First-principles data

PBE gives a sheet of MoO2 a calculated energy gap of 0.91 eV. PET-OMAD-S+D3(BJ) (machine-learned potential) predicts that ZrSiO4 (I41/amd) (-1.5% biaxial strain in the (100) plane) has a total energy per atom referenced to zero strain of 8.196 meV/atom and a mean in-plane stress σ∥ (positive = tensile) of -8.374 GPa. rVV10 predicts that hcp Sc (P63/mmc) (ε_biax = +2.25% in the (10-10) plane, all other strains zero) has a DOS near EF (about ±0.2 eV) of 2.161 states/eV per atom and a mean Fermi velocity ⟨vF⟩ of 2.148 10⁵ m/s. PET-OMat-S (machine-learned potential) predicts that CrBC (P-6m2) has a volume of 7.8 Å³ per atom. PET-OMAD-S (machine-learned potential) gives V2NbN3 (P-6) ((0001) plane strained biaxially by +2.25%) a total energy per atom referenced to zero strain of 18.41 meV/atom and a mean in-plane stress σ∥ (positive = tensile) of 13.00 GPa. PW91 gives Si2GeSn (Pmm2) (uniaxial strain ε = +2% along [001]) a volume of 24.9 Å³ per atom. optB88-vdW predicts that PbP (P4/mmm) has a volume of 26.3 Å³ per atom. WC gives RuPtNi2Si4 (Pm) (remark: doubtful: it includes the strain energy of another functional's geometry) a heat of formation of -0.61 eV per atom.